[r2SCAN meta-GGA] Pt3Be2(10-11) surface [P-3m1]: surface energy = 2.16 J/m²
[r2SCAN meta-GGA] NaNbO3 [Pna21], (110) surface: surface energy = 0.93 J/m²
[r2SCAN meta-GGA] ordered Ir2In0.9375Al0.0625B2(110) surface [C2/m]: surface energy = 1.28 J/m²
[r2SCAN meta-GGA] LaIrIn2(130) surface [Cmcm]: surface energy = 0.90 J/m²
[r²SCAN+rVV10] Ag8Hg3Sn4WSe16 [P1], (01-1) surface (remark: perhaps lowered by a distortion): surface energy = 0.33 J/m²
[r2SCAN meta-GGA] Ti4MnSb2(110) surface [I4/mcm]: surface energy = 0.98 J/m²
[r2SCAN meta-GGA] Hf3Rh4Si4(110) surface [Immm]: surface energy = 2.20 J/m²
[r2SCAN meta-GGA] Cu12VAs3S16(10-10) surface [R3c] (remark: may be polar): surface energy = 0.42 J/m²
[r2SCAN meta-GGA] Ca2PbGe2(301) surface [P4/mbm]: surface energy = 0.68 J/m²
[r2SCAN meta-GGA] HfTa2C2(103) surface [Immm]: surface energy = 2.24 J/m²
[DFT (PBEsol)] YSn2(130) surface [Cmcm]: surface energy = 1.01 J/m²
[r2SCAN meta-GGA] ordered AgGa0.0625Al0.9375Se0.5S1.5(1-10) surface [P1]: surface energy = 0.56 J/m²